Simulation summary

underdense amorphous InGaZnO4 of density 5.24 g/cm³, O atom (bonded to 1 In, 1 Ga and 1 Zn; 3.68 Å from the defect) at interstitial H (charge +1; as a hydroxyl; nearest metals Ga at 2.3 Å, Zn at 2.6 Å, In at 2.6 Å, Zn at 3.1 Å and Zn at 3.4 Å)
functional: r2SCAN
remark: such values missed their lab check; a learned potential made the glass
¹⁷O C_Q: 4.68 MHz
asymmetry parameter of the nuclear quadrupole interaction: 0.72

gaseous Ta(SH)2, name: bis(sulfanyl)tantalum
functional: ωB97M-V//ωB97X-D3(BJ)
remark: a ground state's spin is unsure
electronic energy difference E(quartet) − E(doublet): 0.19 eV

4H-SiC (space group #186), Re-on-C substitution (ReC), at the 2a Wyckoff position with 4 Si nearest neighbours, average distance 1.89 Å
functional: HSE06
nearest-neighbour Re–Si distance, charge state 0: 2.18 Å
distance of the Re atom from the lattice site, charge 0: 1.01 Å
nearest-neighbour Re–Si distance, charge state -1: 2.16 Å
distance of the Re atom from the lattice site, charge -1: 1.04 Å

clean TiN(100), reaction Ta(NMe2)5 → C10H29N5Ta* + H* (by C-H scission, with the H going to the surface's N; Ta(NMe2)5 = pentakis(dimethylamido)tantalum), 1.16 nm² surface unit cell, gas-phase pressure of 10 Pa
functional: transition-state theory on r2SCAN+rVV10
remark: this method missed its lab check on sticking probabilities; crowded by its periodic images; with estimated vibrations
log10(ν / s⁻¹) of the reaction out of the adsorbed state at 250 °C: 14.9
log10(k/s⁻¹) from the adsorbed state at 250 °C: 5.6

dissociative electron attachment to gas-phase SnF(NH2)2 yielding F⁻ and Sn(NH2)2
functional: B2GP-PLYP-D3(BJ)//ωB97X-D3(BJ)
remark: not checked against measurements
thermodynamic threshold (T = 0 K): -0.30 eV

gaseous WOF2, name: difluorooxotungsten
functional: binary-encounter-Bethe (BEB) theory on Hartree-Fock orbitals with an ωB97M-V threshold
remark: not checked against measurements; Hartree-Fock's electronic state may differ from DFT's
σ_ion (total, electron impact, 10 eV): 0.0727 Å²
σ_ion (total, electron impact, 12 eV): 0.357 Å²
σ_ion (total, electron impact, 15 eV): 0.746 Å²
σ_ion (total, electron impact, 20 eV): 1.76 Å²
σ_ion (total, electron impact, 30 eV): 3.92 Å²
σ_ion (total, electron impact, 50 eV): 6.03 Å²

dissociation of adsorbed Hacac into adsorbed acac and H on Ir(111), Hacac: acetylacetone (enol), acac: acetylacetonate
functional: r2SCAN+rVV10//rev-vdW-DF2
remark: the same calculation in rev-vdW-DF2 missed its lab check
reaction barrier measured from the adsorbed reactant: 0.58 eV
apparent activation energy relative to the gas-phase reactant: -1.40 eV

cuprite Cu2O, interstitial Si (Si_i)
functional: r2SCAN with HSE06 band edges
remark: a lower state may be missing; a further charge may be stable
q_max (stable charge states): 2 e
lowest stable charge state: -1 e

isolated neutral Na–Cd diatomic system, lowest-energy electronic solution found, vs. two non-interacting atoms
functional: scalar-relativistic r2SCAN
remark: not checked against measurements
energy relative to the separated atoms at R = 1.1 Å: 61.84 eV
energy relative to the separated atoms at R = 1.2 Å: 40.05 eV
energy relative to the separated atoms at R = 1.3 Å: 26.42 eV
energy relative to the separated atoms at R = 1.4 Å: 17.84 eV
energy relative to the separated atoms at R = 1.5 Å: 12.34 eV
energy relative to the separated atoms at R = 1.6 Å: 8.665 eV

gas-phase electron-impact dissociative ionization e + SeO2(OH) → SeO(OH)⁺ + O + 2e
functional: CCSD(T)//ωB97X-D3(BJ)
remark: not checked against measurements
thermodynamic threshold (T = 0 K): 11.48 eV

Si, Au on a lattice site (AuSi)
functional: r2SCAN
remark: the spin is unsure
number of unpaired electrons per defect of charge +1: 0.0
number of unpaired electrons per defect of charge 0: 1
number of unpaired electrons per defect of charge -1: 0.0
on-site magnetic moment of Au in the 0 charge state, integrated over the PAW sphere: 0.14 μ_B

crystalline W4Cl16S4, molecular solid, space group: P21/c, formula units per primitive cell: 2
functional: rev-vdW-DF2
average tungsten–sulfur bond length: 2.098 Å
average tungsten–chlorine bond length: 2.470 Å
min. intermol. Cl-S dist.: 3.47 Å
shortest Cl···Cl contact between neighboring molecules: 3.48 Å
min. intermol. W-Cl dist.: 4.22 Å

Ta4N5 (space group #87), interstitial Ag (Ag_i)
functional: RPBE on r2SCAN geometries
remark: not checked against measurements
Ag defect formation energy (reference: elemental bulk Ag): 4.62 eV

unsupported defect-free monolayer hexagonal BN carrying a single hydrogen atom
functional: transition-state theory on rev-vdW-DF2 on r2SCAN+rVV10 geometries
remark: not checked against measurements; bonds of the sheet break open; the atom probably desorbs more easily than it passes; rough, by a factor of ten or more; no tunnelling
base-10 logarithm of the through-sheet barrier-crossing rate in s⁻¹ (from the landing position, 25 °C): -40.6
base-10 logarithm of the through-sheet barrier-crossing rate in s⁻¹ (from the landing position, 400 °C): -11.7

MoPt (space group Pmma), r2SCAN structure, axes b < a < c
functional: PBEsol + Boltzmann transport with a constant mean free path
remark: not checked against measurements
three-axis average of the transverse orbital MR at a field-mean free path product of 100 T nm: 0.78 %
three-axis average of the transverse orbital MR at a field-mean free path product of 1000 T nm: 26 %
orbital Δρ∥/ρ0 averaged over three axes at Bℓ = 100 T·nm: 0.27 %
orbital Δρ∥/ρ0 averaged over three axes at Bℓ = 1000 T·nm: 5.9 %

wurtzite GaN (space group P63mc), Mn on Ga's site next to interstitial H, charge +1, Cs symmetry
functional: HSE06 at r2SCAN's lattice
d(H–N) at the defect: 1.011 Å
d(H···N) from the defect H to the closest acceptor it faces: 2.541 Å

InAs (space group #216), ISF lying in the (111) plane, biaxially compressed by 2% in the plane
functional: LDA on r2SCAN geometries
electron potential-energy step across the fault, towards the cation face: 0.004 eV

delta′-NbN (space group P63/mmc), r2SCAN structure
functional: HSE06
(ρ₀λ)_a, constant mean free path: 35.0 ×10⁻¹⁶ Ω m²
(ρ₀λ)_c, constant mean free path: 23.3 ×10⁻¹⁶ Ω m²
resistivity times electron mean free path (same λ for all states, from the directional mean of the conductivity): 30.0 ×10⁻¹⁶ Ω m²

reaction Al(hfac)(CH3)* → Al(hfac)* + CH3* on Ru(0001), hfac: hexafluoroacetylacetonate
functional: harmonic transition-state theory on rev-vdW-DF2
remark: this method missed its lab check on barriers
log10 k_fwd (s⁻¹) at 200 °C: 2.9
log10 k_fwd (s⁻¹) at 300 °C: 4.5
log10 k_fwd (s⁻¹) at 400 °C: 5.6
log10 of the reverse rate constant in s⁻¹ at 300 °C, per site at unit coverages: 6.1

[Mn(C2H4O7P2)(H2O)4]2- (solvent: water), octahedral, sextet, ligand bound by 2 phosphoryl O, protonated at alcohol O; ligand, in any protonation state: 1-hydroxyethane-1,1-diphosphonate
functional: ωB97M-V/SMD//B3LYP-D4 with 12 explicit outer waters
total intrinsic atomic orbital (IAO) charge on the outer waters: -0.61 e

the reaction CH2CHCCH* → CH2CHCC* + H* on Al/Rh-terminated RhAl(110)
functional: rev-vdW-DF2
carbon-hydrogen distance in the activated complex (bond being broken): 1.56 Å
abs(ν_imag) at the TS, rigid slab: 849 cm^-1
net QTAIM charge on the adsorbate in the transition state: -0.67 e
ZPE correction to Ea,fwd: -0.15 eV

amorphous In-Ga-O with In:Ga = 3:1, In atom (bonded to 5 O; 3.51 Å from the defect) at interstitial H (charge +1; as a hydroxyl; nearest metals In at 2.6 Å, In at 2.7 Å, In at 2.8 Å, Ga at 2.9 Å and In at 3.5 Å)
functional: LAK on r2SCAN geometries
remark: such values missed their lab check, which had only other elements; a learned potential made the glass
¹¹⁵In NQCC (C_Q): -234 MHz

β-Si3N4(0001) (NH2: 6.0 nm⁻², NH: 6.0 nm⁻²), band of the symmetric N-H stretch of NH2 bonded to Si (2 modes per cell) at the reacting site after the step N-H* + Hf(NEtMe)4 → N-Hf(NEtMe)3* + HNEtMe, simulation cell of 1.5 nm²
functional: rev-vdW-DF2
remark: such values missed their lab check in r2SCAN+rVV10; the product may have lower forms
intensity-weighted centroid of the harmonic frequencies: 3392 cm^-1

O vacancy in a stack of amorphous Ta2O5 sandwiched between TiN(001) electrodes, in a-Ta2O5, 9.0 Å from the outermost atomic plane of the electrode at interface 1, coordinated by 3 Ta, 8.6×10¹³ cm⁻²
functional: LAK
remark: one site in one model; only metastable here
Bader charge transfer from defect to electrode, in electrons gained by the electrode: -0.04